CaTm2S4 (Imma, No. 74) by DFT (r2SCAN) => mass per unit volume 4.93 g/cm^3, decomposition energy ΔE_d (compound minus competing phases) 28 meV atom⁻¹ [lab value: CaTm2S4 (orthorhombic, Pnma): density = 5.25 g/cm³]
Si with 20% Ge, doped with 10^19.5 cm⁻³ Ga, grown at 800 °C by our DFT code (r2SCAN) (remark: an upper limit) => log10 of the compensating charge concentration in cm⁻³ 12
AgZn2GaSe4 (I-42m, No. 121) by r2SCAN+rVV10 => mass per unit volume 5.53 g/cm^3, decomposition energy ΔE_d (compound minus competing phases) 9 meV atom⁻¹, cohesion energy 3.21 eV per atom
PrFeSi3 (I4mm, No. 107) by DFT (r2SCAN) => mass per unit volume 5.61 g/cm^3, decomposition energy ΔE_d (compound minus competing phases) 67 meV atom⁻¹, N(E_F) 0.39 per eV per atom
Ba2ZnBiN (P2_1/m, No. 11) by r2SCAN+rVV10 => mass per unit volume 6.41 g/cm^3, cohesion energy 3.55 eV per atom
Y2Si3O3N4 melilite by DFT (r2SCAN) => formation energy per atom -2.34 eV per atom
Si(001) slab with an additional 1 As, 1 P and 3 H (config. 996019) by DFT (r2SCAN) => E − E_initial -4.60 eV
Ni2AuSn4 (R-3m, No. 166) by DFT (r2SCAN) => volume 19.7 A^3/atom
CuXeI (P4/nmm, No. 129), (102)-oriented surface by r2SCAN+D4 => γ_surf 0.10 J/m^2
Bi2Hg5Si4F36 (P-3, No. 147) by DFT (r2SCAN) (remark: without LO-TO splitting) => maximum zone-center phonon frequency (no LO-TO splitting) 825 1/cm
HF + O=C(O)C1CC1 (160 °C, 3000 Pa) by PySCF (B3LYP, small basis) (remark: the pressure is the additive's, beside 1,000 Pa of HF) => energy of the helper-mediated transition state (TS) on nitride -0.26 eV, fractional contribution of the additive to the nitride etch rate 0.54, saddle point energy for additive-assisted oxide etching -0.02 eV, base-10 logarithm of the etch rate of the nitride in nm/min -2.42, log₁₀ of the nitride selectivity S_nitride 2.70
Ta Σ5(210) with B by VASP (PBEsol) => grain boundary energy -0.212 J/m^2, weakest-bound solute segregation energy -2.66 eV, grain boundary expansion 0.431 Å
RbLiMgO2 (I-4m2) by DFT (r2SCAN) => formation energy per atom -2.10 eV per atom
PdPt5Sn2 (I4mm, No. 107) by DFT (r2SCAN) => formation energy per atom -0.42 eV per atom
Ti3Ge3Sb2S (P4/nmm, No. 129) by DFT (r2SCAN) => formation energy per atom -0.60 eV per atom
ZnTe grown at 1000 °C with anion share 0.5, incorporating 10% CdTe and 10^17.85 arsenic atoms per cm³ by HSE (33% exact exchange) defect energies in mass action => log10 of the free hole concentration p in cm⁻³ 17.73, log10 of the compensating charge concentration in cm⁻³ 13.21, supersaturation Δμ -0.759 eV
NaZn(CO3)(OH) (Pc, No. 7) by PET-MAD corrected by r2SCAN, by classical dynamics (remark: an upper limit) => base-10 logarithm of the sodium tracer diffusivity D* (or its upper bound) at 600 K and 2% vacancies on the Na sublattice, by MD using a DFT-corrected machine-learning potential -7.31 cm²/s, log Na-ion conductivity (or upper bound) at 600 K with 2% Na vacancies -2.77 log₁₀ of S/cm
SiC (polytype 4H, dopant Al, dopant concentration 10^20.5/cm³, growth temp. 2200 °C, anion share 1) by HSE06 defect energies in mass action => log10 of the free hole concentration p in cm⁻³ 19.75, supersaturation Δμ 0.206 eV
ordered Ga0.5Al0.5I2 (I-4, No. 82) by hybrid DFT (HSE06) => calculated band gap 3.48 eV
ZrPt5GaAl (I4mm, No. 107) by DFT (r2SCAN) => decomposition energy ΔE_d (compound minus competing phases) 39 meV atom⁻¹, N(E_F) 0.15 per eV per atom
CaHfS3 (Pnma) by hybrid DFT (HSE06) => calculated band gap 2.32 eV
Li3OI (Cmcm, No. 63), (131)-oriented surface by r2SCAN+D4 => γ_surf 0.11 J/m^2
BaRh2P2 (I4/mmm, No. 139) by DFT (r2SCAN) => formation energy per atom -1.10 eV per atom
beryllium-doped GaP with a dopant concentration of 10^17.7 cm⁻³, annealed at 550 °C after growth at 850 °C, an anion share of 0.45 and a hydrogen partial pressure of 10^−1 bar by HSE (33% exact exchange) with charged-cell correction => acceptor transition level relative to the VBM 0.0392 eV